crystal, symmetry, case, method, volume [Å³ per atom]
ordered MgS0.5Se0.5, #166, P = 2.5 GPa, mBEEF, 18